First-principles data

compound	system	functional	N↑ − N↓ in the atom's Voronoi cell [electrons]	l = 0 projected spin population in the atom's PAW sphere [electrons]	Np↑ − Np↓ in the atom's PAW sphere [electrons]	d-projected spin magnetization within the atom's PAW sphere [electrons]
diamond cubic Si	pair made of a Fe interstitial and a H interstitial, charge +1, spin 1, about Cs symmetry, nucleus: Si with 4 Si at 2.36 to 2.37 Å, 3.04 Å from the atom with the most spin	HSE06 hybrid DFT	-0.004	0.002	-0.003	0.002